First-principles data

Compound; Case; Method; Remark; Reaction enthalpy ΔH at T = 298 K [eV]
reaction 3 AlH3(N(CH3)3)(g) + 2 MoOF4(g) → Mo(s) + MoO2F2(g) + 3 AlHF2(g) + 3 N(CH3)3(g) + 3 H2(g); -; ωB97M(2) with measured sublimation enthalpies; the same calculation in ωB97M-V missed its lab check; -5.73
reaction Ru(PhEt)(chd)(g) + 4 N2H4(g) → Ru(s) + C6H6(g) + 8 HCN(g) + 10 H2(g); PhEt: ethylbenzene, chd: 1,3-cyclohexadiene; ωB97M-V with measured sublimation enthalpies; this method missed its lab check; 6.48
overall reaction Rh(CH₂CHCH₂)(CO)₂(g) + (1/4) O₂(g) → Rh(s) + (5/6) CH₃CHCH₂(g) + (5/2) CO(g); -; ωB97M(2) with measured sublimation enthalpies; the same calculation in ωB97M-V missed its lab check; -0.41
reaction Ir(cod)Cp(g) + 5/4 CH3CH(CH3)OH(g) → Ir(s) + 13/8 cod(g) + 5/4 CH3C(CH2)OH(g); cod: 1,5-cyclooctadiene; ωB97M-V with measured sublimation enthalpies; this method missed its lab check; 0.74